Calculated properties

Task: estimate the HSE06 result for KHf3O2 (Immm).
Answer: density of states within about 0.4 eV of the Fermi level 0.392 states/eV per atom

Q: What does MACE-MPA-0 (machine-learned potential) give for Ti2Zr2O (P4/mmm)?
A: The volume is 16.7 Å³/atom.